indium monosulfide (InS) (No. 194); r2SCAN+rVV10; formation energy: -0.69 eV/atom [measured: InS (Pnnm): formation enthalpy -133.9 kJ/mol (298 K)]
strontium nickel iron oxide (Sr<sub>4</sub>NiFe<sub>3</sub>O<sub>12</sub>) (No. 229); r²SCAN; formation energy: -2.18 eV/atom
Ca15Ga(BO3)(SeO3)15 (P1); r2SCANh; formation energy: -2.03 eV/atom
Ni-Zn-Ga-Sn compound Ni<sub>8</sub>Zn<sub>3</sub>Ga<sub>3</sub>Sn<sub>10</sub> (No. 160); OFR2; formation energy: -0.22 eV/atom
K<sub>8</sub>Tl<sub>3</sub>MgTaO<sub>3</sub>F<sub>12</sub> (No. 107); r²SCAN; formation energy: -2.78 eV/atom
scandium nickel antimonide (ScNi<sub>4</sub>Sb<sub>2</sub>) (No. 136); PBEsol; formation energy: -0.41 eV/atom
zirconium tungsten aluminum carbide (Zr<sub>28</sub>WAl<sub>13</sub>C<sub>14</sub>) (No. 174); r²SCAN; formation energy: -0.69 eV/atom
Ba-Mg-Pt-Cu compound Ba<sub>2</sub>MgPt<sub>2</sub>Cu (No. 115); PBEsol; formation energy: -0.50 eV/atom
Ba3SrSn4O12 (Pmmm); r2SCANh; formation energy: -2.46 eV/atom
beryllium hafnium nitride (Be<sub>2</sub>HfN<sub>2</sub>) (No. 194); r²SCAN; formation energy: -1.22 eV/atom
NaCu2ScSi2Se6 (C2); r2SCAN+rVV10; formation energy: -0.82 eV/atom
NaBe2AlO4 (R-3m); r²SCAN; formation energy: -2.83 eV/atom
LaFeOsSi2 (I-4m2); r²SCAN; formation energy: -0.61 eV/atom
ruthenium tantalum nitride (RuTa<sub>4</sub>N<sub>3</sub>) (No. 187); r²SCAN; formation energy: -0.99 eV/atom
Sc7Hf12TiMo4N24 (C2); r²SCAN; formation energy: -1.81 eV/atom
Sc<sub>3</sub>O<sub>4</sub>F (No. 12); r²SCAN; formation energy: -3.90 eV/atom
Mn-Pd-Cu compound MnPd<sub>8</sub>Cu<sub>2</sub> (No. 12); r²SCAN; formation energy: -0.17 eV/atom
B<sub>2</sub>Po<sub>2</sub>O<sub>7</sub> (No. 12); PBEsol; formation energy: -1.60 eV/atom
lanthanum yttrium oxide (La<sub>2</sub>YO<sub>3</sub>) (No. 164); r²SCAN; formation energy: -3.08 eV/atom
thallium gallium aluminum arsenide (TlGa<sub>2</sub>AlAs<sub>4</sub>) (No. 82); HSE06; formation energy: -0.34 eV/atom
zinc beryllium telluride (Zn<sub>3</sub>BeTe<sub>4</sub>) (No. 215); HSEsol; formation energy: -0.55 eV/atom
Ag<sub>3</sub>PSe<sub>4</sub> (No. 31); HSE06; formation energy: -0.20 eV/atom
CsTaW<sub>3</sub>Se<sub>2</sub>S<sub>6</sub> (No. 194); r2SCAN+rVV10; formation energy: -1.05 eV/atom
gadolinium cobalt iodide (Gd<sub>2</sub>Co<sub>2</sub>I) (No. 194); r²SCAN; formation energy: -0.58 eV/atom